compound	system	theory	remark	I 3d5/2 core-level binding energy (CLBE, from the surface's pre-adsorption vacuum level, aligned to one measured peak) [eV]
clean m-HfO2(-111)	I atom (bonded to Hf of the surface; accepting an H bond from O) of reacted HI (split into I (on Hf) and H (on O)), coverage = 0.76/nm2	PBEsol ΔSCF on r²SCAN+rVV10 geometries	its lab check passed, but had no case like this; other products may be lower	624.23
hydroxylated w-ZnO(0001) with a bridging OH coverage of 5.6 nm⁻²	I atom (in I3Sn; bonded to Sn) of the adsorbed product of the step O-H* + SnI4 → O-SnI3* + HI, coverage = 0.92/nm2	r²SCAN ΔSCF on r²SCAN+rVV10 geometries	its lab check passed, but had no case like this; the slab has an unscreened polarization field; the slab's own field lowers the top's lines by roughly 0.2 eV against the substrate's; the product may have lower forms; less sure, as electrons probably drifted into a level that the hole pulls down	623.35